DFT results

Q: What does HISS give for an O vacancy with added NH near the a-HfO2/a-In3GaZn2O8 interface (0.5 Å deep in a-In3GaZn2O8, measured from interface 1) (remark: one site in one model; a metastable level in HSE06; the glass itself may hold the carrier; the passivant doesn't stay bonded at the defect; the same calculation in HSE06 missed its lab check)?
A: The defect level (+1/0) above EV of a-In3GaZn2O8 is 0.96 eV.

Task: estimate the TASK result for O vacancy in the vicinity of the a-In3GaZn2O8/a-Al2O3 interface (a-Al2O3 side, 3.2 Å from interface 1, site with 3 Al nearest neighbors) (remark: one site in one model; one charge is only metastable; not converged with the cell's size; a lower structure may be missing; the same calculation in HSE06 missed its lab check).
Answer: defect level (+2/+1) above EV of a-In3GaZn2O8 3.61 eV and defect level (+2/0) above EV of a-In3GaZn2O8 2.88 eV